Simulation summary

Task: estimate the a mean-field microkinetic model on optB88-vdW//rev-vdW-DF2 (worse than guessing on published processes) result for thermal ALD growth of Mo on the Mo(321) surface by alternating pulses of CpMo(η3-allyl)(CO)2 and H2O (doses: 10 Pa for 2 s then 100 Pa for 10 s, with 5 s purges) (remark: this model missed its lab check; every site acts as a step edge in the model; the precursor already loosens a ligand as it lands; the model has no sink for the precursor's carbon, so any that stays limits growth; saturation is unsure, as dense layers rebuild the surface; self-limited growth, with solid Mo2C favoured).
Answer: net growth per cycle (GPC) of Mo at 300 °C 1.9 atoms/nm²